DFT results

| Formula | Functional | Cl-H distance (new bond in the second product) [Å] | Cl-H Mayer bond order (new bond in the second product) | Hirshfeld charge on the Cl in the second product [e] |
|---|---|---|---|---|
| the gas-phase abstraction SiCl(CH3)3 + Cl → SiCl(CH2)(CH3)2 + HCl | ωB97X-D3(BJ) | 1.28 | 0.99 | -0.13 |